Calculations on CuPt-ordered InGaAs2 [R3m] with PBEsol yield a volume of 25 Å³/atom.